SrPdPb3 (space group I4mm) by PET-OMat-S (machine-learned potential) -> lowest optical phonon at the zone centre (negative if imaginary) 34.17 cm⁻¹
YZn2Sn2 (space group P4/nmm) by HSE06 -> density of states within about 0.2 eV of the Fermi level 0.382 states/eV per atom
VWZr2C4 (space group R-3m), on the lattice of VWTi2C4 by r²SCAN -> density of states within about 0.2 eV of the Fermi level 0.315 states/eV per atom
VSi (space group P213) by AM05 -> volume 12.9 Å³/atom
Cu2PtAl3 (space group P4/mmm) by SevenNet-l3i5 (machine-learned potential) -> lowest optical phonon at the zone centre (negative if imaginary) 55.31 cm⁻¹
Rb2PdNiH6 (space group P-3m1) by MACE-MPA-0 (machine-learned potential) -> volume 14.9 Å³/atom
Mn2IrCo2PdGa2 (space group P-4m2), +2.4% biaxial strain in the (001) plane by r²SCAN -> density of states within about 0.2 eV of the Fermi level 0.365 states/eV per atom, spin polarisation near the Fermi level 9.87 %, largest spin moment on one atom 3.605 μB, energy relative to the unstrained cell 9.672 meV/atom, mean in-plane stress, positive in tension 4.983 GPa
LuN2 (space group Fm-3m) by PBEsol -> density 9.111 g/cm³, mean distance to the nearest neighbour 2.290 Å, lattice constant a 5.289 Å, mean distance from the Lu site to its 8 nearest neighbours 2.290 Å
C6H6AlIO2 (space group P-1), at 1 GPa by r²SCAN+D3(BJ) -> theoretical smallest direct gap 3.227 eV
Pd2AgSn (space group P4/mmm), on the lattice of Pd2CuSn by HSEsol -> density of states within about 0.2 eV of the Fermi level 0.347 states/eV per atom, mean Fermi velocity 7.751 10⁵ m/s, shear modulus (Hill average) 66.24 GPa, Young's modulus (Hill average) 181.8 GPa, elastic constant C11 293.3 GPa, elastic constant C12 198.7 GPa
triclinic CuWO4 (space group P-1) by HSE06 -> net magnetic moment 0.17 μB/atom
CaB2Se4 (space group I4/m) by PET-OMAD-S (machine-learned potential) -> elastic constant C44 3.95 GPa, Poisson's ratio (Hill average) 0.309